monoclinic W$_{2}$Ta$_{2}$C$_{3}$Si(010) slab [C2/m], 7.7 Å film / DFT (LDA) / average DOS within approximately ±0.2 eV of the Fermi level 0.478 states/eV per atom
orthorhombic Ga$_{5}$Co$_{2}$La [Immm] / hybrid DFT (HSE06) / calculated bandgap energy 0.0 eV
monoclinic AlGaSSe$_{2}$ [Cc], neutral V$_{\mathrm{Al}}$ defect, 30-atom cell, from the pure elements / DFT (r2SCAN) / energy of formation 5.0 eV
trigonal AsSeCl [P3m1] / PBEsol+D3(BJ)+SOC / electron effective mass 0.29 mₑ